Task: estimate the r2SCAN result for the (100) surface of CaMgPt$_{2}$Al (I-4m2) (10.2 Å film).
Answer: average nearest-neighbor distance 2.622 Å, film thickness (nucleus to nucleus) 8.489 Å and smallest interatomic separation 2.448 Å